Calculations on 4H SiC(11-20) on SrO(100) with r2SCAN+rVV10 with HSE06 band edges yield a valence-band offset (SiC minus SrO) of 3.72 eV and a conduction-band offset (SiC minus SrO) of 2.09 eV. With r2SCAN+rVV10 with HSE06 band edges, we obtain for SrBi2Ta2O9(100) on orthorhombic BaTiO3(100) a valence-band offset (SrBi2Ta2O9 minus BaTiO3) of 0.477 eV and a conduction-band offset (SrBi2Ta2O9 minus BaTiO3) of 0.698 eV. With r2SCAN+rVV10 with HSE06 band edges, we obtain for Cu3TaS4(110) on YScO3(100) a valence-band offset (Cu3TaS4 minus YScO3) of 1.56 eV and a conduction-band offset (Cu3TaS4 minus YScO3) of -1.90 eV. Calculations on Na3Sb(0001) on hexagonal MoTe2(0001) with r2SCAN+rVV10 with HSE06 band edges yield a valence-band offset (Na3Sb minus MoTe2) of 0.938 eV and a conduction-band offset (Na3Sb minus MoTe2) of 0.617 eV. With r2SCAN+rVV10 with HSE06 band edges, we obtain for P4/nmm LaOF(100) on P3221 SiO2(01-11) a valence-band offset (LaOF minus SiO2) of 1.57 eV and a conduction-band offset (LaOF minus SiO2) of 0.102 eV. Calculations on Cu3TaS4(110) on Gd2O3(110) with r2SCAN+rVV10 with HSE06 band edges (remark: 4f levels left out) yield a valence-band offset (Cu3TaS4 minus Gd2O3) of 2.20 eV and a conduction-band offset (Cu3TaS4 minus Gd2O3) of -0.347 eV. With r2SCAN+rVV10 with HSE06 band edges, we obtain for Cs2PtC2(10-10) on InF3(01-12) a valence-band offset (Cs2PtC2 minus InF3) of 6.53 eV and a conduction-band offset (Cs2PtC2 minus InF3) of 1.61 eV. Calculations on CsAu(110) on BaSnO3(110), fit 4 with r2SCAN+rVV10 with HSE06 band edges yield a valence-band offset (CsAu minus BaSnO3) of 1.75 eV and a conduction-band offset (CsAu minus BaSnO3) of 0.239 eV. With r2SCAN+rVV10 with HSE06 band edges, we obtain for BaS3(001) on SiO2(001) [P41212] a valence-band offset (BaS3 minus SiO2) of 3.93 eV and a conduction-band offset (BaS3 minus SiO2) of -1.18 eV. With r2SCAN+rVV10 with HSE06 band edges, we obtain for P4/nmm BiOBr(001) on Fd-3m MgIn2S4(100) a valence-band offset (BiOBr minus MgIn2S4) of -0.339 eV and a conduction-band offset (BiOBr minus MgIn2S4) of -0.271 eV. With r2SCAN+rVV10 with HSE06 band edges, we obtain for InS(100) on cubic SrZrO3(100) a valence-band offset (InS minus SrZrO3) of -1.15 eV and a conduction-band offset (InS minus SrZrO3) of -4.11 eV. Calculations on MgAl2Se4(0001) on NbO2(101) with r2SCAN+rVV10 with HSE06 band edges yield a valence-band offset (MgAl2Se4 minus NbO2) of -1.04 eV and a conduction-band offset (MgAl2Se4 minus NbO2) of -0.596 eV. Calculations on rhombohedral LaAlO3(10-14) on Cu3VS4(110) with r2SCAN+rVV10 with HSE06 band edges yield a valence-band offset (LaAlO3 minus Cu3VS4) of -1.94 eV and a conduction-band offset (LaAlO3 minus Cu3VS4) of 1.30 eV. Calculations on BaO(100) on Bi2O3(10-1) with r2SCAN+rVV10 with HSE06 band edges yield a valence-band offset (BaO minus Bi2O3) of 0.156 eV and a conduction-band offset (BaO minus Bi2O3) of 0.322 eV. Calculations on CaF2(110) on HoAuSn(110) with r2SCAN+rVV10 with HSE06 band edges (remark: 4f levels left out) yield a valence-band offset (CaF2 minus HoAuSn) of -6.60 eV and a conduction-band offset (CaF2 minus HoAuSn) of 2.86 eV. With r2SCAN+rVV10 with HSE06 band edges, we obtain for TiO2(112) [I41/amd] on AlInP2(112) [zincblende (110)] a valence-band offset (TiO2 minus AlInP2) of -2.95 eV and a conduction-band offset (TiO2 minus AlInP2) of -1.55 eV. Calculations on RuSe2(100) on SnSe(010) [Cmcm] with r2SCAN+rVV10 with HSE06 band edges yield a valence-band offset (RuSe2 minus SnSe) of -0.857 eV and a conduction-band offset (RuSe2 minus SnSe) of -0.120 eV. Calculations on La2O2S(01-11) on YCuS2(100) with r2SCAN+rVV10 with HSE06 band edges yield a valence-band offset (La2O2S minus YCuS2) of -1.25 eV and a conduction-band offset (La2O2S minus YCuS2) of 0.178 eV. Calculations on tetragonal HfO2(001) on SiO2(110) [I-42d] with r2SCAN+rVV10 with HSE06 band edges yield a valence-band offset (HfO2 minus SiO2) of 0.886 eV and a conduction-band offset (HfO2 minus SiO2) of -0.637 eV. With r2SCAN+rVV10 with HSE06 band edges, we obtain for K2PtCl6(111) on BaCu2O2(100) a valence-band offset (K2PtCl6 minus BaCu2O2) of -1.62 eV and a conduction-band offset (K2PtCl6 minus BaCu2O2) of -1.28 eV. Calculations on P63mc AlN(11-20) on Pna21 MgSiN2(010) with r2SCAN+rVV10 with HSE06 band edges yield a valence-band offset (AlN minus MgSiN2) of 0.164 eV and a conduction-band offset (AlN minus MgSiN2) of 0.220 eV. Calculations on SiO2(110) [I-42d] on CaCN2(01-12) with r2SCAN+rVV10 with HSE06 band edges yield a valence-band offset (SiO2 minus CaCN2) of -2.94 eV and a conduction-band offset (SiO2 minus CaCN2) of 0.0369 eV. Calculations on R-3m TlSbTe2(0001) on I-42m Cu2CdSnTe4(101) with r2SCAN+rVV10 with HSE06 band edges yield a valence-band offset (TlSbTe2 minus Cu2CdSnTe4) of 0.371 eV and a conduction-band offset (TlSbTe2 minus Cu2CdSnTe4) of -0.0301 eV. With r2SCAN+rVV10 with HSE06 band edges, we obtain for LaGaO3(110) on BeO(0001)B, fit 2 a valence-band offset (LaGaO3 minus BeO) of -0.933 eV and a conduction-band offset (LaGaO3 minus BeO) of -5.02 eV.